Computed values

| crystal | space group | method | bulk modulus K [GPa] | expt. |
|---|---|---|---|---|
| monoclinic cesium rubidium tin phosphide (CsRb₄SnP₃) | P2₁/c | r²SCAN+rVV10 | 20 | - |
| orthorhombic aluminum telluride (Al₂Te₃) | Imm2 | r²SCAN+rVV10 | 29 | - |
| orthorhombic InCuTeS | I2₁2₁2₁ | r²SCAN+rVV10 | 62 | - |
| La2W2O9 | P-1 | DFT-r2SCAN | 103 | - |
| hexagonal scandium copper silicide (Sc₂CuSi₃) | P-6m2 | DFT-r2SCAN | 109 | - |
| monoclinic intermetallic Ba₁₂Rh₅Ag | C2/m | r²SCAN+rVV10 | 12 | - |
| orthorhombic copper oxide (Cu₃O₂) | Cmmm | r²SCAN+U | 85 | - |
| tetragonal LiCrTe₂O₆ | I-42d | r²SCAN+U | 46 | - |
| MgNi4H5 | I4/m | DFT-r2SCAN | 157 | - |
| cubic strontium aluminum oxide (SrAlO₃) | Pm-3m | DFT-r2SCAN | 167 | - |
| monoclinic ordered Hf₀.₂₅Zr₀.₅Ti₀.₂₅Pt | Pm | DFT-r2SCAN | 184 | - |
| cubic Gd₂Po₂O₇ | Fd-3m | DFT-r2SCAN | 148 | - |
| CuScTe2 | P3m1 | r²SCAN+rVV10 | 63 | - |
| trigonal TaZrAsS | P3m1 | r²SCAN+rVV10 | 165 | - |
| monoclinic B₂O₃ | Cc | DFT-r2SCAN | 190 | B2O3 (amorphous): bulk modulus 12.1 GPa (293 K) |
| rhombohedral ordered Mg₀.₅Cd₁.₅GeTe₁.₅Se₁.₅ | R3m | r²SCAN+rVV10 | 46 | - |
| Li2MgCrRe2B6P12 | Cm | DFT-r2SCAN | 124 | - |
| trigonal Pt₂RhHf₂MgSb₃ | P3m1 | DFT-r2SCAN | 131 | - |
| hexagonal ordered Rb₀.₅Na₀.₅NbSe₂ | P6₃/mmc | r²SCAN+rVV10 | 68 | - |
| orthorhombic lithium silver selenide (Li₄Ag₃Se) | Cmcm | DFT-r2SCAN | 46 | - |
| AgCuIn2S4 | Pc | DFT-r2SCAN | 65 | - |
| cubic calcium selenide (CaSe₂) | Pa-3 | DFT-r2SCAN | 41 | - |
| orthorhombic samarium rhodium sulfide (SmRhS₃) | Pnma | DFT-r2SCAN | 103 | - |
| tetragonal nickel platinum sulfide (NiPt₄S₅) | P4₂/mmc | DFT-r2SCAN | 135 | - |